Computed values

At the SevenNet-l3i5 (machine-learned potential) level, IrMn in No. 123 (+1.2% biaxial strain parallel to (001)) shows a strain energy of 4.057 meV/atom and an average in-plane stress (tensile positive) of 3.731 GPa.
At the MACE-MPA-0 (machine-learned potential) level, YScIn2N4 in No. 8 ([001], [010] shear strain component = +3%) shows a strain energy of 3.487 meV/atom and a stress in shear of 2.841 GPa.
At the MACE-MPA-0 (machine-learned potential) level, ordered GaAs0.2Sb0.8 in No. 44 (uniaxially strained by +1.5% along [100], zero transverse strain) shows a strain energy of 1.758 meV/atom and a uniaxial stress (tension positive) of 1.299 GPa.
At the PBE level, TaP in No. 109 ([100], [001] shear strain component = +2.25%) shows a strain energy of 2.653 meV/atom and a stress in shear of 2.426 GPa.
According to r2SCAN, ZrTiSn2 in Pmn21 (-1.5% biaxial strain in the (010) plane) has a strain energy of 3.659 meV/atom and an average in-plane stress (tensile positive) of -1.832 GPa.
According to PET-OMAD-S (machine-learned potential), W2Rh2C in No. 166 (-1.5% biaxial strain parallel to (0001)) has a strain energy of 10.07 meV/atom and an average in-plane stress (tensile positive) of -8.618 GPa.
According to MACE-MPA-0 (machine-learned potential), InGa2AlO6 in Cm (-1.6% biaxial strain in the (001) plane) has a strain energy of 5.321 meV/atom and an average in-plane stress (tensile positive) of -4.639 GPa.
At the rev-vdW-DF2 level, γ-CuBr in No. 216 (+1% biaxial strain parallel to (001)) shows a strain energy of 0.355 meV/atom and an average in-plane stress (tensile positive) of 0.276 GPa.
According to PBE, zinc-blende CdTe in F-43m (-1% uniaxial strain along [111]) has a strain energy of 0.529 meV/atom and a uniaxial stress (tension positive) of -0.463 GPa.
According to Stillinger-Weber (force field), 6H-ZnS (-1.5% biaxial strain parallel to (0001)) has a strain energy of 3.394 meV/atom and an average in-plane stress (tensile positive) of -2.042 GPa.
According to PBE, ceria (CeO2) in Fm-3m (+4.5% shear strain between [110] and [001]) has a strain energy of 4.241 meV/atom and a stress in shear of 2.232 GPa.
At the CHGNet 0.3.0 (machine-learned potential) level, an isolated sheet of MoReS4 (under an in-plane biaxial strain of -1.6%) shows a strain energy of 5.817 meV/atom and a mean in-plane stress (σ_xx + σ_yy)/2 (negative in compression) of -2.155 N/m.
At the PET-OMat-S (machine-learned potential) level, Mo6IrPt in No. 200 ([110], [001] shear strain component = +3.38%) shows a strain energy of 3.563 meV/atom and a stress in shear of 2.199 GPa.
At the PET-OMat-S (machine-learned potential) level, Ga6Al2P7As in No. 156 (ε_biax = +2.25% in the (0001) plane, all other strains zero) shows a strain energy of 12.18 meV/atom and an average in-plane stress (tensile positive) of 3.847 GPa.
According to PET-OMAD-S (machine-learned potential), Cu6SbAsS8 in Pm (+2.4% biaxial strain in the (100) plane, other dimensions held) has a strain energy of 11.27 meV/atom and an average in-plane stress (tensile positive) of 3.911 GPa.
According to MACE-MPA-0 (machine-learned potential), Ruddlesden–Popper Sr2FeO3F (+0.5% biaxial strain parallel to (001)) has a strain energy of 0.404 meV/atom and an average in-plane stress (tensile positive) of 0.877 GPa.
According to PBE, Hf3TiO8 in C222 (+1% biaxial strain in the (001) plane) has a strain energy of 1.457 meV/atom and an average in-plane stress (tensile positive) of 1.881 GPa.
According to PBEsol, SnGeSb4Te8 in No. 8 (+2.4% biaxial strain parallel to (001)) has a strain energy of 8.874 meV/atom and an average in-plane stress (tensile positive) of 1.735 GPa.
At the PBEsol level, ordered AlAs0.25P0.75 in No. 215 (+0.75% biaxial strain parallel to (111)) shows a strain energy of 1.271 meV/atom and an average in-plane stress (tensile positive) of 1.312 GPa.
At the rigid-ion Morse (force field) level, ordered Sn0.5Si0.5O2 in No. 65 (+0.8% biaxial strain parallel to (100)) shows a strain energy of 1.630 meV/atom and an average in-plane stress (tensile positive) of 3.208 GPa.
At the MACE-MPA-0 (machine-learned potential) level, Ru4Pt2NiAl7 in No. 99 (uniaxially strained by -2.4% along [110]) shows a strain energy of 6.399 meV/atom and a uniaxial stress (tension positive) of -6.248 GPa.
According to PBEsol, BaS in No. 194 (uniaxially strained by +2.4% along [1-100]) has a strain energy of 2.956 meV/atom and a uniaxial stress (tension positive) of 1.311 GPa.
At the MACE-MPA-0+D3(BJ) (machine-learned potential) level, InGaO3 in R32 (+4.5% shear strain between [0001] and [1-100]) shows a strain energy of 4.952 meV/atom and a stress in shear of 3.078 GPa.
At the MACE-MPA-0 (machine-learned potential) level, ReMn5Pt2 in No. 38 (uniaxially strained by -2.4% along [001]) shows a strain energy of 5.118 meV/atom and a uniaxial stress (tension positive) of -5.045 GPa.